DFT results

- Ba2BiSbO4Cl2 (Amm2), Bi_Ba⁰ defect (site 2 of 2), 30-atom host supercell, chemical potentials taken from the elemental phases: DFT (PBEsol) formation energy 5.75 eV
- ordered In0.5Ga0.5As (Amm2), Ga_In⁰ defect (site 3 of 3), 32-atom host supercell, chemical potentials taken from the elemental phases: r2SCAN meta-GGA formation energy -0.09 eV